[DFT-r2SCAN] Sn4Ge10SiC in P1: average distance between C and its 4 nearest neighbours = 2.163 Å
[DFT-r2SCAN] Ge3C in Imm2: average distance between C and its 4 nearest neighbours = 2.048 Å